Calculated properties

Task: estimate the DFT-PBEsol result for a (110)-oriented cubic Ra2TlTaO6 surface in Fm-3m, No. 225 (d_slab = 12.0 Å).
Answer: E_vac − E_CBM 5.09 eV

Q: What does WC give for a (100)-oriented monoclinic Pb3S2Se surface in P21/m, No. 11 (d_slab = 14.6 Å)?
A: The E_vac − E_CBM is 3.84 eV.

Task: estimate the r2SCAN+rVV10 result for a (001)-oriented cubic MnTiF6 surface in Fm-3m, No. 225 (d_slab = 15.8 Å).
Answer: E_vac − E_CBM 5.06 eV

Q: What does DFT (r2SCAN) give for a (110)-oriented monoclinic Cs3BP2 surface in C2/c, No. 15 (d_slab = 19.8 Å)?
A: The E_vac − E_CBM is 0.81 eV.

Q: What does mTASK give for a 2D sheet of rhombohedral BiScTe3 in R3m, No. 160 (layer count 2) (remark: doubtful)?
A: The E_vac − E_CBM is 5.01 eV.

Q: What does DFT-PBEsol give for a (11-20)-oriented trigonal KBiS2 surface in P-3m1, No. 164 (d_slab = 8.1 Å)?
A: The E_vac − E_CBM is 2.71 eV.

Q: What does HSEsol give for the (110) surface of Al2CO in I-42d (9.4 Å film)?
A: The E_vac − E_CBM is 3.44 eV.

Q: What does DFT-PBEsol give for a slab cut parallel to the (010) plane of MgCdZnTe3 (slab thickness of about 9 Å, indexed in the ordered cell, Te atoms nearest the surface replaced with S)?
A: The E_vac − E_CBM is 4.19 eV.

Q: What does hybrid DFT (HSE06) give for a slab cut parallel to the (10-11) plane of Rb2HfCl6 (film thickness ~12 Å, {111}-oriented with respect to the parent cubic axes, Cs in place of the outermost Rb)?
A: The E_vac − E_CBM is 2.03 eV.

Task: estimate the LAK result for a (001)-oriented tetragonal MgBi2O6 surface in P42/mnm, No. 136 (d_slab = 9.8 Å).
Answer: E_vac − E_CBM 6.23 eV

Q: What does OFR2 give for a (110)-oriented half-Heusler TiNiGe surface in F-43m, No. 216 (d_slab = 11.9 Å)?
A: The E_vac − E_CBM is 3.97 eV.

Task: estimate the DFT (r2SCAN) result for the (110) surface of PbZrF6 in Cmme (9.3 Å film).
Answer: E_vac − E_CBM 2.96 eV

Q: What does SCAN+rVV10 give for a sheet of KC2N5H4O6 in P1 (2 layers) (remark: doubtful)?
A: The E_vac − E_CBM is 3.69 eV.

Task: estimate the HISS+SOC result for the (010) surface of Na4TlI5 in Immm (13.2 Å film) (remark: doubtful: the step to a band edge, which was taken from another method's bands, may not hold here).
Answer: E_vac − E_CBM 2.33 eV

Task: estimate the DFT (LDA) result for a (100)-oriented zircon-type BiVO4 surface (d_slab = 7.3 Å).
Answer: E_vac − E_CBM 4.63 eV

Q: What does TPSS give for a (100)-oriented tetragonal B2NP surface in P-4m2, No. 115 (d_slab = 7.2 Å)?
A: The E_vac − E_CBM is 4.71 eV.

Q: What does SCAN+rVV10 give for a (010)-oriented monoclinic IrSb2 surface in P21/c, No. 14 (d_slab = 6.6 Å)?
A: The E_vac − E_CBM is 4.56 eV.

Q: What does HISS give for a (100)-oriented orthorhombic La2TaN3O surface in Immm, No. 71 (d_slab = 4.0 Å)?
A: The E_vac − E_CBM is 1.09 eV.

Q: What does DFT-PBEsol give for a (110)-oriented tetragonal ordered ZnSe0.5Te0.5 surface in I-42d, No. 122 (d_slab = 18.6 Å)?
A: The E_vac − E_CBM is 3.86 eV.

Measurements on SiO2 (phase not stated) find an electron affinity of 0.9 eV.
Q: What does optB88-vdW give for the (001) surface of low cristobalite (SiO2) (d_slab = 5.3 Å)?
A: The E_vac − E_CBM is 4.23 eV.

Q: What does SOGGA give for a (100)-oriented monoclinic CsAlSe2 surface in C2/c, No. 15 (d_slab = 10.6 Å)?
A: The E_vac − E_CBM is 2.40 eV.

Q: What does DFT (LDA) give for a 2D sheet of rhombohedral NbS2H in R3m, No. 160 (layer count 3) (remark: doubtful)?
A: The E_vac − E_CBM is 4.44 eV.

Task: estimate the hybrid DFT (HSE06) result for the (11-20) surface of InAl3BAs5 in R3m (5.9 Å film).
Answer: E_vac − E_CBM 4.41 eV

Task: estimate the r2SCAN+D4 result for a (110)-oriented tetragonal B4CO4 surface in I-4, No. 82 (d_slab = 12.1 Å).
Answer: E_vac − E_CBM 2.46 eV